DFT results

compound  space group  theory  result
Rh₂CuGe  Fm3̄m  LDA  atomic volume 12.6 A^3/atom
Sr2Au2ZnSi5  Amm2  r²SCAN  ΔH_f -0.36 eV atom⁻¹